At the r²SCAN+rVV10 level, a neutral In vacancy (site 1 of 3) in Au2In3Sn [P-4m2] (24-atom cell) shows a density of states within about 0.4 eV of the Fermi level of 0.327 states/eV per atom.
According to HSE, Ti substituting for Bi in FeBi2O6 [P42/mnm] (1 in 8) has a density of states within about 0.4 eV of the Fermi level of 0.075 states/eV per atom, a spin polarisation near the Fermi level of -34.01 %, a net spin moment of the cell of 17.91 μB and a largest spin moment on one atom of 4.189 μB.
At the WC level, Hf$_7$TiC$_6$N$_2$ [Cm] shows a density of states within about 0.4 eV of the Fermi level of 0.154 states/eV per atom.
At the r²SCAN+SOC level, V5Al [C2/m] shows a density of states within about 0.4 eV of the Fermi level of 0.993 states/eV per atom.
According to r²SCAN, a S dopant on a C site (S$_{C}$) (site 1 of 2) in V$_4$GaC$_3$ [P6$_3$/mmc] (5.56% S substitution) has a density of states within about 0.4 eV of the Fermi level of 0.459 states/eV per atom.
At the r²SCAN level, rhombohedral perovskite LaNiO$_3$ shows a density of states within about 0.4 eV of the Fermi level of 0.275 states/eV per atom.
At the DFT-LDA level, a Pb dopant on a Hf site (PbHf) in ScHfN$_2$ [P4/mmm] (1 of 8 replaced) shows a density of states within about 0.4 eV of the Fermi level of 0.198 states/eV per atom.
At the HSE12 level, a Ti dopant on a Hf site (TiHf) (14-fold site) in Hf$_3$P [I$\bar{4}$] (8.33% Ti substitution) shows a density of states within about 0.4 eV of the Fermi level of 0.382 states/eV per atom.
At the GGA-PBEsol level, a W dopant on a Mo site (WMo) in D019 MoCo$_3$ [P6$_3$/mmc] (1 of 6 replaced) shows a density of states within about 0.4 eV of the Fermi level of 0.896 states/eV per atom, a spin polarisation near the Fermi level of -2.55 %, a net spin moment of the cell of 4.662 μB and a largest spin moment on one atom of 0.319 μB.
At the r²SCAN level, SrRh$_5$P$_2$ [Immm] shows a density of states within about 0.4 eV of the Fermi level of 0.542 states/eV per atom, a shear modulus (Hill average) of 62.09 GPa, a Young's modulus (Hill average) of 165.6 GPa, a Poisson's ratio (Hill average) of 0.333, a longitudinal speed of sound in a polycrystal of 5.330 km/s and a transverse speed of sound in a polycrystal of 2.667 km/s.
At the HSE12 level, a neutral Zn-on-Sr antisite (7-fold site) in Sr3Zn3Al [P-1] (28-atom cell) shows a density of states within about 0.4 eV of the Fermi level of 0.493 states/eV per atom.
According to r²SCAN, Mg2Sc2Au3Zn [P-4m2] has a density of states within about 0.4 eV of the Fermi level of 0.464 states/eV per atom.